formula & symmetry & system & functional & result \\
\hline
Hg2Zn4S3Se3 & P3m1 & +2% uniaxial strain along [0001] & r²SCAN & wavenumber of the lowest-lying optical phonon at the Brillouin zone centre (negative if imaginary) 21.81 cm⁻¹ \\
NbO$_{2}$F & Cc & - & rVV10 & wavenumber of the lowest-lying optical phonon at the Brillouin zone centre (negative if imaginary) 70.45 cm⁻¹ \\
Ta$_{2}$Ti$_{5}$ & I4/mmm & - & PET-OMAD-S (machine-learned potential) & wavenumber of the lowest-lying optical phonon at the Brillouin zone centre (negative if imaginary) 62.21 cm⁻¹ \\
ordered In$_{0.6}$Ga$_{0.4}$As$_{0.2}$Sb$_{0.8}$ & R3m & - & r²SCAN & wavenumber of the lowest-lying optical phonon at the Brillouin zone centre (negative if imaginary) 28.00 cm⁻¹; average lattice thermal conductivity at 300 K 10.59 W m⁻¹ K⁻¹; basal-plane (⊥ c) lattice thermal conductivity at T = 300 K 11.68 W m⁻¹ K⁻¹; average lattice thermal conductivity of the isotopically pure crystal at 300 K 10.66 W m⁻¹ K⁻¹ \\